Crystal	Symmetry	Theory	Computed VBM–CBM gap [eV]
BeHg2Zn2S5	R3m	DSH	2.1